DFT results

Q: What does PET-OMat-S (machine-learned potential) give for PbSn2Ir3 (R32, #155)?
A: The lowest zone-centre optic mode frequency (negative when imaginary) is 55.66 1/cm.

Q: What does GGA-PBEsol give for inverse Heusler Mn2FeAl (F-43m) (on the lattice of Mn2FeGa) (remark: doubtful)?
A: The lowest zone-centre optic mode frequency (negative when imaginary) is 196.5 1/cm.